{"compound": "HfZrO₄ (HZO)", "space_group": "#59", "system": "(100) slab, 3.5 Å thin film", "method": "LDA", "electron affinity [eV]": 2.77}
{"compound": "CaGaGeH", "space_group": "P3m1", "system": "Si substituting for Ga, 1 in 9", "method": "PBE", "lattice constant a [Å]": 4.167, "lattice constant c [Å]": 4.790, "mean distance from the doped site to its nearest neighbour [Å]": 1.622, "change in volume per atom [%]": -0.321}